Computed values

ordered WSe0.5S1.5 [P6_3/mmc]; r2SCAN+D4; bulk modulus: 55 GPa
sodium thorium silver arsenide NaThAgAs2 [P3m1]; r²SCAN; bulk modulus: 29 GPa
lithium silver germanide LiAg2Ge [Fm-3m]; GGA-PBEsol; bulk modulus: 81 GPa
orthorhombic GdNiO3; r2SCAN+U; bulk modulus: 184 GPa